## tetragonal GaY3Zn2 [P4/mmm]
LDA results
lowest zone-centre optic mode frequency (negative when imaginary): 80.37 cm-1

## hexagonal CdLaMg2P3 [P6_3/mmc]
optB86b-vdW results
remark: doubtful: it includes the strain energy of another functional's geometry
formation energy from the elements: -0.82 eV per atom

## Mn3Pb [Pm-3m]
r2SCAN results
remark: not the ground state
DOS near EF (about ±0.2 eV): 1.143 states/eV per atom
average Fermi velocity: 3.142 10⁵ m/s
spin polarization near the Fermi level: -69.84 %
maximum spin magnetic moment on a single atom: 4.080 Bohr magnetons

## trigonal S3Sn2Te [P-3m1]
optPBE-vdW results
formation energy from the elements: -0.37 eV per atom

## RbTaF6 [Fm-3m], +3% uniaxial strain along [111]
PBEsol results
remark: doubtful: two programs disagree under PBEsol
lowest zone-centre optic mode frequency (negative when imaginary): 19.59 cm-1

## tetragonal NPt6Zn2 [P4/mmm]
LDA results
DOS near EF (about ±0.2 eV): 0.516 states/eV per atom

## hexagonal Ga2SeTe [P-6m2]
r2SCAN+D3(BJ) results
remark: without LO-TO splitting
maximum zone-center phonon frequency (no LO-TO splitting): 299 cm-1

## aluminium nitride, -2% uniaxial strain along [0001]
r2SCAN results
average strain perpendicular to the loading direction: 0.417 %

## tetragonal GaIn3Sb4 [I-42m]
r2SCAN results
remark: without LO-TO splitting
maximum zone-center phonon frequency (no LO-TO splitting): 203 cm-1

## tetragonal Cu4IrPd3 [P4/mmm]
PBEsol results
DOS near EF (about ±0.2 eV): 0.972 states/eV per atom
polycrystalline shear modulus in the Voigt-Reuss-Hill approximation: 60.87 GPa
Hill Young's modulus EH: 166.1 GPa
second-order elastic constant C11: 287.2 GPa
second-order elastic constant C12: 151.5 GPa
second-order elastic constant C13: 186.1 GPa

## cubic AuHfNiZn [F-43m]
SCAN results
DOS near EF (about ±0.2 eV): 0.552 states/eV per atom
average Fermi velocity: 5.501 10⁵ m/s

## cubic ILi6NO5 [F-43m]
SevenNet-l3i5 (machine-learned potential) results
incompressibility: 53 GPa

## hexagonal AuZnZr [P6_3/mmc]
r2SCAN results
DOS near EF (about ±0.2 eV): 0.451 states/eV per atom
direction-averaged ωp: 5.370 eV
in-plane Drude plasma frequency: 3.590 eV
free-carrier plasma energy in the c direction: 7.794 eV
direction-averaged ρλ: 11.25 10⁻¹⁶ Ω m²
basal-plane resistivity scaling figure of merit (ρ0λ): 23.57 10⁻¹⁶ Ω m²

## Li3MoO3F3 [R3]
r2SCAN results
static dielectric constant ε0: 9.7

## zinc monoselenide, +3% uniaxial strain along [111]
r2SCAN results
direction-averaged lattice contribution to the thermal conductivity at 300 K: 15.50 W/m·K
lattice contribution to the c-axis thermal conductivity at 300 K: 15.17 W/m·K
isotopically pure lattice thermal conductivity κ_pure at 300 K, averaged over x, y and z: 16.44 W/m·K
measured: unstrained ZnSe (F-43m): thermal conductivity = 0.19 W/(cm K) (300 K, lattice part), thermal conductivity = 19 W/(m K) (298 K)

## rhombohedral GaO3Sc [R-3]
optB86b-vdW results
calculated min. direct gap: 4.389 eV

## tetragonal Cu2MoRu3 [P4/mmm], on the lattice of MoPt3Cu2
LAK results
DOS near EF (about ±0.2 eV): 1.434 states/eV per atom

## tetragonal magnesium boronitride [P4/mmm], +2% uniaxial strain along [001], other dimensions held
vdW-DF3-opt1 results
calculated Eg: 0.37 eV

## hexagonal Ca2GeSiZn2 [P-6m2]
PBEsol results
lowest zone-centre optic mode frequency (negative when imaginary): 56.77 cm-1

## rhombohedral GaInS2 [R3m]
MACE-MPA-0 (machine-learned potential) results
V/N: 22.6 Å³ per atom

## trigonal dimagnesium silicate [P-3m1]
LAK results
remark: doubtful: it includes the strain energy of another functional's geometry
formation energy from the elements: -3.06 eV per atom
measured: Mg2SiO4 (olivine, Pnma): formation enthalpy = -2170.4 kJ/mol (298.15 K)

## orthorhombic Pd2W [Immm]
PBEsol results
V/N: 14.6 Å³ per atom

## tetragonal Ru3Zr5 [P4/mmm], -2.25% uniaxial strain along [110]
WC results
DOS near EF (about ±0.2 eV): 0.716 states/eV per atom

## orthorhombic CsPSSe2 [Immm], +1.6% uniaxial strain along [100]
PET-OMAD-S (machine-learned potential) results
remark: without LO-TO splitting
maximum zone-center phonon frequency (no LO-TO splitting): 505 cm-1

## tetragonal CdLaSi [I4_1md]
PET-OMAD-S (machine-learned potential) results
V/N: 24.1 Å³ per atom

## rhombohedral La2MnRu3 [R-3m]
SevenNet-l3i5 (machine-learned potential) results
remark: without LO-TO splitting
maximum zone-center phonon frequency (no LO-TO splitting): 149 cm-1

## SbAsO4 [I41/a]
PBEsol results
reciprocal of the direction-averaged inverse hole effective mass: 1.019 m0
maximum phonon frequency at Γ (simulation cell): 755.6 cm-1

## rhombohedral Ba3O8Sb2 [R-3m], -2.4% biaxial strain in the (0001) plane
PBEsol results
lowest zone-centre optic mode frequency (negative when imaginary): -54.85 cm-1

## orthorhombic titanium disulphide [Pbcn]
rSCAN results
calculated min. direct gap: 0.661 eV

## tetragonal Pd2V3 [I4/mmm]
BEEF-vdW results
V/N: 14.4 Å³ per atom

## rhombohedral Mo3Pt2W3 [R32], on the lattice of Ta3Mo3Pt2
PBEsol results
calculated Eg: 0.00 eV

## tetragonal BGa2LuRu2 [P4/mmm]
HSE06 results
DOS near EF (about ±0.2 eV): 0.214 states/eV per atom